DFT results

Task: estimate the r2SCAN result for FeAlB4 in P6/mmm.
Answer: maximum local magnetic moment 2.78 Bohr magnetons, saturation magnetization 0.00 T, absolute spin polarisation at the Fermi level 0.00 % and energy gain of the FM state over the most stable alternative spin configuration -19.8 meV per magnetic atom

Q: What does r2SCAN+rVV10 give for Mn3ZrS5 in Cm, No. 8?
A: The maximum local magnetic moment is 4.25 Bohr magnetons, the saturation magnetization is 0.00 T and the energy gain of the FM state over the most stable alternative spin configuration is -176 meV per magnetic atom.